Simulation summary

When Np2Tc3Si4 (P21/c) is calculated with DFT-r2SCAN, the second-order elastic constant C<sub>46</sub> is 6.9 GPa.
When IrNiTiHf (F-43m) is calculated with DFT-r2SCAN, the second-order elastic constant C<sub>11</sub> is 187 GPa, the second-order elastic constant C<sub>12</sub> is 187 GPa and the second-order elastic constant C<sub>44</sub> is 39.4 GPa.
When Al<sub>2</sub>Zn<sub>2</sub>AgCa (P-3m1) is calculated with DFT-r2SCAN, the second-order elastic constant C<sub>11</sub> is 142 GPa, the second-order elastic constant C<sub>12</sub> is 55.8 GPa, the second-order elastic constant C<sub>13</sub> is 28.4 GPa, the second-order elastic constant C<sub>33</sub> is 86.0 GPa, the second-order elastic constant C<sub>44</sub> is 29.1 GPa and the second-order elastic constant C<sub>14</sub> is -10.8 GPa.
We ran DFT-r2SCAN on TbPO4 (I41/amd) and found that its second-order elastic constant C<sub>11</sub> is 288 GPa, its second-order elastic constant C<sub>12</sub> is 31.2 GPa, its second-order elastic constant C<sub>13</sub> is 102 GPa, its second-order elastic constant C<sub>33</sub> is 381 GPa, its second-order elastic constant C<sub>44</sub> is 75.1 GPa and its second-order elastic constant C<sub>66</sub> is 16.6 GPa.
When Mo<sub>2</sub>La<sub>3</sub>O<sub>10</sub> (P1) is calculated with r2SCAN+U, the second-order elastic constant C<sub>24</sub> is 12.8 GPa, the second-order elastic constant C<sub>25</sub> is -1.8 GPa, the second-order elastic constant C<sub>26</sub> is -13.8 GPa, the second-order elastic constant C<sub>34</sub> is -11.4 GPa, the second-order elastic constant C<sub>35</sub> is -18.9 GPa and the second-order elastic constant C<sub>36</sub> is -12.8 GPa.
We ran r2SCAN+rVV10 on C<sub>10</sub>H<sub>6</sub>N<sub>2</sub>O<sub>4</sub> (P-1) and found that its second-order elastic constant C<sub>11</sub> is 16.7 GPa, its second-order elastic constant C<sub>12</sub> is 10.6 GPa, its second-order elastic constant C<sub>13</sub> is 9.9 GPa, its second-order elastic constant C<sub>22</sub> is 33.2 GPa, its second-order elastic constant C<sub>23</sub> is 8.0 GPa and its second-order elastic constant C<sub>33</sub> is 31.2 GPa.
We ran r2SCAN+rVV10 on Bi<sub>5</sub>AuSr<sub>8</sub> (I-4) and found that its second-order elastic constant C<sub>11</sub> is 67.5 GPa, its second-order elastic constant C<sub>12</sub> is 13.9 GPa, its second-order elastic constant C<sub>13</sub> is 14.6 GPa, its second-order elastic constant C<sub>33</sub> is 65.6 GPa, its second-order elastic constant C<sub>44</sub> is 13.3 GPa and its second-order elastic constant C<sub>66</sub> is 15.7 GPa.
We ran r2SCAN+U on Co<sub>3</sub>CrP<sub>4</sub>O<sub>16</sub> (Pm) and found that its second-order elastic constant C<sub>44</sub> is 62.9 GPa, its second-order elastic constant C<sub>55</sub> is 57.7 GPa, its second-order elastic constant C<sub>66</sub> is 54.5 GPa, its second-order elastic constant C<sub>15</sub> is 0.8 GPa, its second-order elastic constant C<sub>25</sub> is 4.1 GPa and its second-order elastic constant C<sub>35</sub> is -0.9 GPa.
When Al<sub>3</sub>GaTi<sub>2</sub> (Cmmm) is calculated with DFT-r2SCAN, the second-order elastic constant C<sub>11</sub> is 216 GPa, the second-order elastic constant C<sub>12</sub> is 66.7 GPa, the second-order elastic constant C<sub>13</sub> is 72.8 GPa, the second-order elastic constant C<sub>22</sub> is 231 GPa, the second-order elastic constant C<sub>23</sub> is 66.0 GPa and the second-order elastic constant C<sub>33</sub> is 197 GPa.
We ran r2SCAN+rVV10 on BiGa<sub>2</sub>Sr (P2<sub>1</sub>/m) and found that its second-order elastic constant C<sub>46</sub> is -1.7 GPa.
We ran DFT-r2SCAN on ScHf2ZnN (P4/mmm) and found that its second-order elastic constant C<sub>11</sub> is 325 GPa, its second-order elastic constant C<sub>12</sub> is 84.5 GPa, its second-order elastic constant C<sub>13</sub> is 60.9 GPa, its second-order elastic constant C<sub>33</sub> is 270 GPa, its second-order elastic constant C<sub>44</sub> is 89.4 GPa and its second-order elastic constant C<sub>66</sub> is 82.2 GPa.
We ran DFT-r2SCAN on Ni<sub>3</sub>CoY<sub>2</sub>Ge<sub>4</sub> (P-4m2) and found that its second-order elastic constant C<sub>11</sub> is 220 GPa, its second-order elastic constant C<sub>12</sub> is 60.1 GPa, its second-order elastic constant C<sub>13</sub> is 104 GPa, its second-order elastic constant C<sub>33</sub> is 202 GPa, its second-order elastic constant C<sub>44</sub> is 74.0 GPa and its second-order elastic constant C<sub>66</sub> is 50.9 GPa.